* orthorhombic HfRhAl (Pnma): DFT-HSE06 density of electronic states g(E) within roughly 0.4 eV on either side of the Fermi level 0.353 states/eV per atom
* NiAs-type TiSe, hafnium substituting for titanium, 1 in 18: DFT-PBEsol density of electronic states g(E) within roughly 0.4 eV on either side of the Fermi level 0.596 states/eV per atom
* SnReS4 (Pmma): DFT (LDA) density of electronic states g(E) within roughly 0.4 eV on either side of the Fermi level 0.386 states/eV per atom
* Cu2Sb-type MnAlGe (P4/nmm): rSCAN density of electronic states g(E) within roughly 0.4 eV on either side of the Fermi level 0.351 states/eV per atom, spin polarisation of the electronic states near the Fermi level 30.37 %, highest spin moment of any atom 2.589 μB; vs experiment: ordered moment = 1.7 μB (Cu2Sb type, for Mn, M(I) site)
* trigonal HfPd3Ga2 (P-3m1): TM density of electronic states g(E) within roughly 0.4 eV on either side of the Fermi level 0.458 states/eV per atom
* orthorhombic W3VS6Se2 (Imm2): rVV10 density of electronic states g(E) within roughly 0.4 eV on either side of the Fermi level 0.354 states/eV per atom
* monoclinic Sc3MoN4 (P2/c), sulfur substituting for nitrogen (next to 1 Mo and 5 Sc), 1 in 16: mBEEF density of electronic states g(E) within roughly 0.4 eV on either side of the Fermi level 0.201 states/eV per atom
* hexagonal Mg3Y3ZnSi2 (P-62m): TASK density of electronic states g(E) within roughly 0.4 eV on either side of the Fermi level 0.375 states/eV per atom
* tetragonal ordered YIr2Ge1.5Si0.5 (P-4m2), neutral iridium monovacancy (site 3 of 3), 30-atom cell: DFT-PBEsol density of electronic states g(E) within roughly 0.4 eV on either side of the Fermi level 0.433 states/eV per atom
* hexagonal YbB2 (P6/mmm), gallium substituting for boron, 1 in 36: HISS (remark: doubtful) density of electronic states g(E) within roughly 0.4 eV on either side of the Fermi level 0.281 states/eV per atom
* monoclinic SrCu2O3 (P2/m): DFT-r2SCAN density of electronic states g(E) within roughly 0.4 eV on either side of the Fermi level 0.300 states/eV per atom
* tetragonal HfNi2Si2 (I4/mmm), antimony substituting for hafnium, 1 in 5: DFT-r2SCAN density of electronic states g(E) within roughly 0.4 eV on either side of the Fermi level 0.493 states/eV per atom
* SnGe11 (Pmm2), neutral Ge vacancy (site 2 of 7), 24-atom cell: DFT-PBEsol density of electronic states g(E) within roughly 0.4 eV on either side of the Fermi level 0.220 states/eV per atom
* HfTiGe (P4/nmm), Zr substituting for Hf, 1 in 8: DFT-r2SCAN density of electronic states g(E) within roughly 0.4 eV on either side of the Fermi level 0.729 states/eV per atom
* tetragonal Ca8BiSb5 (I-4), tin substituting for antimony (site 1 of 2), 1 in 10: SCAN density of electronic states g(E) within roughly 0.4 eV on either side of the Fermi level 0.494 states/eV per atom
* TlSe-type In0.5Ga0.5Se, neutral gallium monovacancy, 32-atom cell: DFT-HSE06 density of electronic states g(E) within roughly 0.4 eV on either side of the Fermi level 0.300 states/eV per atom